Task: estimate the AM05 result for BaAuSi2P3 (P21/m).
Answer: CBM effective mass 0.42 m0

Q: What does PBEsol give for TaW4N5 (Amm2) (remark: without LO-TO splitting)?
A: The maximum zone-center phonon frequency (no LO-TO splitting) is 591 cm⁻¹.

Q: What does r²SCAN give for Au2Cu3 (I4/mmm) (at a pressure of 12 GPa)?
A: The a is 3.000 Å, the unit-cell edge length c is 14.49 Å, the theoretical density is 14.89 g/cc, the ⟨d_NN⟩ is 2.536 Å, the minimum first-shell distance around Cu is 2.439 Å and the maximum first-shell Cu–neighbour separation r_max is 3.020 Å.

Task: estimate the PBEsol result for Ta8SiGe3 (P422).
Answer: frequency of the lowest Γ-point optical mode (negative values denote imaginary frequencies) 89.51 cm⁻¹

Q: What does PBEsol give for MgZn2O3 (Imm2)?
A: The average volume per atom is 11.8 Å^3/atom.

Task: estimate the r²SCAN result for titanium aluminide (TiAl) (P21/m).
Answer: heat of formation -0.41 eV per atom
Measurements on TiAl (P4/mmm) find a formation enthalpy of -75 kJ/mol.

Task: estimate the LDA result for MgAgZn2 (Cmmm).
Answer: computed E_g 0.00 eV

Q: What does r²SCAN give for KCd2InTe3Se (Cm)?
A: The theoretical density is 4.916 g/cc, the ⟨d_NN⟩ is 2.770 Å, the a is 9.434 Å, the b-axis length is 9.679 Å, the unit-cell edge length c is 7.395 Å and the angle between the a and c axes of the conventional cell is 122.8 °.

Q: What does PBEsol give for Ti2ZrNi (P4/mmm)?
A: The density of electronic states g(E) within roughly 0.2 eV on either side of the Fermi level is 0.914 states/eV per atom, the mean Fermi velocity ⟨v_F⟩ is 2.845 10⁵ m/s, the VRH shear modulus G is 56.24 GPa, the E_VRH is 147.5 GPa, the stiffness matrix element C11 is 216.8 GPa and the stiffness matrix element C12 is 84.26 GPa.

Task: estimate the PBEsol result for Sc4InGeC2 (P-6m2).
Answer: average volume per atom 17.1 Å^3/atom

Task: estimate the r²SCAN result for CoAg7 (Fmmm).
Answer: density of electronic states g(E) within roughly 0.4 eV on either side of the Fermi level 0.306 states/eV per atom and highest spin magnetic moment among all atomic sites 2.057 μB

Q: What does PBEsol give for InAlN2 (R-3m) (at a pressure of 12 GPa) (remark: without LO-TO splitting)?
A: The maximum zone-center phonon frequency (no LO-TO splitting) is 653 cm⁻¹.